Calculated properties

Formula & Space group & System & Method & Result \\
\hline
Sc$_{2}$Ge$_{2}$Te$_{5}$ & P-3m1, No. 164 & -2.4% biaxial strain in the (0001) plane & HSE06 & computed band gap 0.70 eV \\
ordered Mg$_{0.5}$Cd$_{0.5}$Se & R3m, No. 160 & -0.5% biaxial strain in the (10-10) plane & RPBE & volume per atom 29.3 Å³/atom \\
GaAuS3 & C2/c & - & PBE & average electron effective mass 0.51 m_e \\
Ga$_{4}$NAs$_{3}$ & R3m, No. 160 & - & PBE & ρ 5.189 g/cm3; average nearest-neighbor distance 2.293 angstrom; lattice constant a 3.884 angstrom; c 38.04 angstrom; average N-site bond length (4 nearest neighbors) 2.214 angstrom \\
PbRu3O8 & Cmmm & -1% biaxial strain in the (001) plane & LDA & DOS within ~0.4 eV of E$_{F}$ 0.552 states/eV per atom; strain energy per atom 2.386 meV atom⁻¹; mean in-plane normal stress in the tension-positive convention -2.985 GPa \\
Li2CuSb & F-43m & +2% biaxial strain in the (001) plane, other dimensions held & PBEsol & frequency of the lowest Γ-point optical mode (negative values denote imaginary frequencies) 118.1 cm-1 \\
MoVS3Se & P3m1 & -3.6% biaxial strain in the (0001) plane & WC & computed band gap 0.00 eV \\
Ag$_{9}$CuIn$_{2}$Sn$_{4}$ & Cm, No. 8 & - & MACE-MPA-0 (machine-learned potential) & formation energy per atom 0.02 eV atom⁻¹ \\